Calculated properties

[HISS] H interstitial in an amorphous Ga-Zn mixed oxide (Ga:Zn = 1:2 by moles of metal), realization no. 3 of the 156-atom cell, electron chemical potential at the CBM, atomic reference ½H2 (remark: a learned potential made the glass; the activation energy is too high, to judge by measurements): lowest formation energy plus long-range migration barrier (charge +1) = 1.08 eV
[DD-PBE0] H_i in a-InGaZnO4, mean across samples, E_F at CBM, reservoir ½H2 (remark: a learned potential made the glass; the activation energy is too high, to judge by measurements): lowest formation energy plus long-range migration barrier (charge +1) = 0.73 eV
[HISS] hydrogen interstitial defect in amorphous In-Ga-Zn oxide of metal composition In:Ga:Zn = 3:1:1, realization no. 8 of the 168-atom cell, electron chemical potential at the CBM, atomic reference ½H2 (remark: a learned potential made the glass; the activation energy is too high, to judge by measurements; the highest saddle's energy is only estimated): lowest formation energy plus long-range migration barrier (charge +1) = 0.44 eV
[HSE06 hybrid DFT] H interstitial in an amorphous In-Zn mixed oxide (In:Zn = 2:1 by moles of metal), realization no. 3 of the 168-atom cell, electron chemical potential at the CBM, atomic reference ½H2 (remark: a learned potential made the glass; the activation energy is too high, to judge by measurements; the highest saddle's energy is only estimated): lowest formation energy plus long-range migration barrier (charge +1) = -0.18 eV
[HISS] hydrogen interstitial defect in amorphous In-Ga-Zn oxide of metal composition In:Ga:Zn = 4:1:1, realization no. 3 of the 174-atom cell, electron chemical potential at the CBM, atomic reference ½H2 (remark: a learned potential made the glass; the activation energy is too high, to judge by measurements): lowest formation energy plus long-range migration barrier (charge +1) = 0.45 eV
[r2SCAN meta-GGA] an O vacancy in amorphous Ga-Zn oxide (Ga:Zn = 1:1), 162-atom sample no. 8, Fermi level at the conduction band minimum, against ½O2 (remark: a learned potential made the glass; not checked against measurements): lowest formation energy plus long-range migration barrier (charge +2) = 4.63 eV
[HSE06 hybrid DFT] H interstitial in an amorphous In-Ga mixed oxide (In:Ga = 2:1 by moles of metal), realization no. 3 of the 180-atom cell, electron chemical potential at the CBM, atomic reference ½H2 (remark: a learned potential made the glass; the activation energy is too high, to judge by measurements): lowest formation energy plus long-range migration barrier (charge +1) = 0.10 eV
[HSE06 (relaxed in HSE06)] hydrogen interstitial defect in amorphous In-Ga-Zn oxide of metal composition In:Ga:Zn = 2:1:3, realization no. 5 of the 162-atom cell, electron chemical potential at the CBM, atomic reference ½H2 (remark: a learned potential made the glass; the activation energy is too high, to judge by measurements): lowest formation energy plus long-range migration barrier (charge +1) = 0.19 eV
[r2SCAN meta-GGA] oxygen vacancy in 1:2:1 amorphous In-Ga-Zn oxide (In:Ga:Zn cation ratio), mean across samples, E_F at CBM, reservoir ½O2 (remark: a learned potential made the glass; not checked against measurements): lowest formation energy plus long-range migration barrier (charge +2) = 3.68 eV
[HISS] oxygen vacancy in 1:3:2 amorphous In-Ga-Zn oxide (In:Ga:Zn cation ratio), realization no. 5 of the 168-atom cell, electron chemical potential at the CBM, atomic reference ½O2 (remark: a learned potential made the glass; not checked against measurements): lowest formation energy plus long-range migration barrier (charge +2) = 5.46 eV
[r2SCAN meta-GGA] interstitial H in amorphous In-Ga-Zn oxide (In:Ga:Zn = 1:1:4), 156-atom sample no. 4, Fermi level at the conduction band minimum, against ½H2 (remark: a learned potential made the glass; the activation energy is too high, to judge by measurements): lowest formation energy plus long-range migration barrier (charge +1) = 0.07 eV
[HSE06 hybrid DFT] V_O in a-In2O3, realization no. 2 of the 180-atom cell, electron chemical potential at the CBM, atomic reference ½O2 (remark: a learned potential made the glass; not checked against measurements; corrected for the glass's own relaxation): lowest formation energy plus long-range migration barrier (charge +2) = 2.02 eV
[HISS] interstitial H in amorphous In-Ga oxide (In:Ga = 1:5), mean over samples, Fermi level at the conduction band minimum, against ½H2 (remark: a learned potential made the glass; the activation energy is too high, to judge by measurements): lowest formation energy plus long-range migration barrier (charge +1) = 1.27 eV
[HSE06 hybrid DFT] hydrogen interstitial defect in amorphous In-Sn-Zn oxide of metal composition In:Sn:Zn = 3:1:2, realization no. 4 of the 145-atom cell, electron chemical potential at the CBM, atomic reference ½H2 (remark: a learned potential made the glass; the activation energy is too high, to judge by measurements): lowest formation energy plus long-range migration barrier (charge +1) = -0.07 eV
[HSE06 (relaxed in HSE06)] vacant O site in amorphous Ga–Zn oxide (Ga:Zn = 5:1), realization no. 7 of the 174-atom cell, electron chemical potential at the CBM, atomic reference ½O2 (remark: a learned potential made the glass; not checked against measurements): lowest formation energy plus long-range migration barrier (charge +2) = 5.09 eV
[HSE06 hybrid DFT] vacant O site in amorphous In–Zn oxide (In:Zn = 5:1), realization no. 2 of the 174-atom cell, electron chemical potential at the CBM, atomic reference ½O2 (remark: a learned potential made the glass; not checked against measurements): lowest formation energy plus long-range migration barrier (charge +2) = 2.12 eV
[HISS] H interstitial in an amorphous In-Ga mixed oxide (In:Ga = 3:1 by moles of metal), realization no. 8 of the 180-atom cell, electron chemical potential at the CBM, atomic reference ½H2 (remark: a learned potential made the glass; the activation energy is too high, to judge by measurements): lowest formation energy plus long-range migration barrier (charge +1) = 0.23 eV
[HSE06 (relaxed in HSE06)] interstitial H in amorphous In-Ga-Zn oxide (In:Ga:Zn = 1:4:1), 174-atom sample no. 5, Fermi level at the conduction band minimum, against ½H2 (remark: a learned potential made the glass; the activation energy is too high, to judge by measurements): lowest formation energy plus long-range migration barrier (charge +1) = 0.66 eV
[r2SCAN meta-GGA] hydrogen interstitial defect in amorphous In-Ga-Zn oxide of metal composition In:Ga:Zn = 4:2:3, realization no. 5 of the 168-atom cell, electron chemical potential at the CBM, atomic reference ½H2 (remark: a learned potential made the glass; the activation energy is too high, to judge by measurements): lowest formation energy plus long-range migration barrier (charge +1) = 0.03 eV
[HISS] oxygen vacancy in 10:1:1 amorphous In-Ga-Zn oxide (In:Ga:Zn cation ratio), realization no. 3 of the 177-atom cell, electron chemical potential at the CBM, atomic reference ½O2 (remark: a learned potential made the glass; not checked against measurements; the highest saddle's energy is only estimated; corrected for the glass's own relaxation): lowest formation energy plus long-range migration barrier (charge +2) = 3.16 eV
[DD-PBE0] hydrogen interstitial defect in amorphous In-Ga-Zn oxide of metal composition In:Ga:Zn = 1:1:2, mean across samples, E_F at CBM, reservoir ½H2 (remark: a learned potential made the glass; the activation energy is too high, to judge by measurements): lowest formation energy plus long-range migration barrier (charge +1) = 0.70 eV
[DD-PBE0] an O vacancy in amorphous In-Ga-Zn oxide (In:Ga:Zn = 3:2:1), 174-atom sample no. 5, Fermi level at the conduction band minimum, against ½O2 (remark: a learned potential made the glass; not checked against measurements): lowest formation energy plus long-range migration barrier (charge +2) = 4.26 eV
[DD-PBE0] vacant O site in amorphous In–Zn oxide (In:Zn = 1:5), realization no. 3 of the 150-atom cell, electron chemical potential at the CBM, atomic reference ½O2 (remark: a learned potential made the glass; not checked against measurements; corrected for the glass's own relaxation; a lower path may be missing): lowest formation energy plus long-range migration barrier (charge +2) = 3.84 eV
[HSE06 hybrid DFT] vacant O site in amorphous In–Ga oxide (In:Ga = 1:2), realization no. 6 of the 180-atom cell, electron chemical potential at the CBM, atomic reference ½O2 (remark: a learned potential made the glass; not checked against measurements; corrected for the glass's own relaxation): lowest formation energy plus long-range migration barrier (charge +2) = 4.15 eV